Q: What does LAK + Landauer transport give for the Cu impurity in a Σ13 [1̄11](431) symmetric tilt boundary of BCC Mo (replacing Mo, 3.95 solute atoms per nm²) (remark: the same calculation in r2SCAN missed its lab check on pure metals' clean boundaries; may not be converged)?
A: The specific resistance added to the clean boundary's is 0.044 fΩ m², the specific resistance is 0.907 fΩ m², the mean electron reflection probability is 50.8 % and the Landauer conductance per area is 0.5599 ×10¹⁵ S/m².